Computed values

Compound	Space group	Theory	Calculated energy gap [eV]
ZnLa$_{2}$Mg	P4/mmm, #123	HSE06 hybrid DFT	0.0